Compound & Symmetry & Theory & ρ [g/cc] & Mean nearest-neighbor separation [Å] & Cell length a [Å] & Unit-cell edge length c [Å] & Mean distance between the antimony site and the 12 closest atoms [Å] \\
\hline
Pt5SbPb & P4/mmm, no. 123 & PBE & 16.41 & 2.837 & 4.007 & 8.222 & 2.869 \\